GGA-PBEsol run on MnFeNi6 [P4/mmm] finished: mean atomic volume = 10.7 Å³ per atom